Simulation summary

When the gas-phase dissociative ionization e⁻ + HfCl4(PMe3) → HfCl3(PMe3)⁺ + Cl + 2 e⁻ is calculated with ωB97M-V//ωB97X-D3(BJ) (remark: not checked against measurements), the thermochemical threshold at 0 K is 10.62 eV.